{"compound": "InGaZnO4 in the amorphous phase", "system": "Zn atom (bonded to 4 O at 1.87 to 2.19 Å) (the lower in coupling of 2 such), defect-free quenched configuration #2", "method": "r2SCAN with semicore states", "remark": "such values missed their lab check; a learned potential made the glass", "⁶⁷Zn quadrupolar coupling constant C_Q [MHz]": -32.6}